## bare (0001)-oriented slab of hexagonal La₂O₃, Cl atom (in Cl2HSi; bonded to Si, and to La of the surface; one of 2 alike) of reacted SiHCl3 (split into Cl2HSi (on La and O) and Cl (on La)), coverage 0.83 per nm²
r²SCAN ΔSCF on r²SCAN+rVV10 geometries results
remark: not checked against measurements; other products may be lower
initial-state term of ΔE_B(Cl 2p3/2) relative to Cl attached to Si in SiHCl₃ gas: -0.68 eV

## AlN(0001) with NH₃ adsorbed on a quarter of the first-layer Al atoms and NH₂ on all the others, Cl atom (in ClF, which has no bond to the surface; bonded to F; accepting 2 H bonds from N) of reacted ClF3 (split into ClF2 (with no bond to the surface) and F (on H)), coverage 1.00 per nm²
r²SCAN ΔSCF on r²SCAN+rVV10 geometries results
remark: not checked against measurements; the slab has an unscreened polarization field; other products may be lower
initial-state contribution to the Cl 2p3/2 core-level shift relative to Cl bonded to 3 F in gas-phase ClF₃: -6.73 eV